Computed values

crystal, space group, system, method, remark, result
BaAgP, P-6m2, -4.5% uniaxial strain along [0001], GGA-PBEsol, doubtful: the gap is so narrow that the bands may be crossed or inverted, calculated E_g^dir 0.790 eV
LaTeO3F, P-1, +1% uniaxial deformation along [100], r2SCAN meta-GGA, -, ε_s 9
Ca3Pd2Au, P4/mmm, -, rMS-RPBEl, doubtful: it includes the strain energy of another functional's geometry, formation energy -0.6 eV/atom
Cu3Mg2S4Te, R3m, -1.5% uniaxial deformation along [0001], r2SCAN meta-GGA, -, lattice parameter a 3.857 angstrom; cell length c 48.45 angstrom; crystallographic density D_x 3.951 g/cm^3; average nearest-neighbor distance ⟨d_NN⟩ 2.332 angstrom; smallest first-neighbour distance of tellurium 2.722 angstrom; longest Te–neighbour distance in the first coordination sphere 2.841 angstrom
TiNi3Li2, P4/mmm, -, GGA-PBEsol, -, Hill shear modulus 46.60 GPa; E_VRH 122.0 GPa; C11 146.6 GPa; C12 112.0 GPa; C13 68.32 GPa; C33 168.1 GPa
InB3P2Sb2, P3m1, -, GGA-PBEsol, -, Θ_D (elastic) 413.7 K
Pb2GeSiO8, C2/m, -, r2SCAN meta-GGA, -, "lattice parameter a 9.278 angstrom; lattice constant b 6.153 angstrom; cell length c 4.682 angstrom; crystallographic density D_x 7.992 g/cm^3; average nearest-neighbor distance ⟨d_NN⟩ 1.872 angstrom; ∠(a, c) of the conventional cell 91.28 °"
InScGe2O7, C2, -, r2SCAN meta-GGA, -, volume 13 A^3/atom
LiHfPtAl, F-43m, -, r2SCAN+rVV10, -, formation energy -1.0 eV/atom
SrCaPt3Cu, R3m, -, vdW-DF3-opt2, -, density of electronic states g(E) within roughly 0.4 eV on either side of the Fermi level 0.470 states/eV per atom; ΔH_mix relative to Ca2Pt3Cu (R-3m) and Sr2Pt3Cu (R-3m) 8.873 meV per atom
PdPt2Ge, Fmmm, fixed Pt2NiGe cell, GGA-PBEsol, doubtful, intrinsic resistivity at 300 K 37 micro-ohm cm
BiBaO2I, I4mm, -, DFT-LDA, -, average high-frequency dielectric constant 5.741; zero-frequency electronic refractive index (directional average) 2.396; double refraction (n_e − n_o) -0.279